First-principles data

CaZn$_2$AlSi (100) surface in I-4m2, #119, 8.0 Å thick by r2SCAN meta-GGA → work function Φ 4.04 eV
Ba$_2$ThS$_6$ (100) surface in P4$_2$/nmc, #137, 8.2 Å thick by HSE06 hybrid DFT → surface energy σ 0.48 J m-2